Simulation summary

DFT-PBEsol predicts that Y3TiO6 (space group P-62m) (under biaxial strain of -1% in the (0001) plane) has a volume of 16.6 A^3/atom. MACE-MPA-0 (machine-learned potential) gives Al2NiAg (space group R3m) a ΔHf of -0.08 eV per atom. DFT-PBE predicts that SnGe3SeTe3 (space group Cm) has a ΔHf of -0.16 eV per atom. DFT (LDA) gives CdHgSeTe (space group Pmm2) (remark: without LO-TO splitting) a highest phonon wavenumber at q = 0 (without LO–TO splitting) of 180 cm^-1.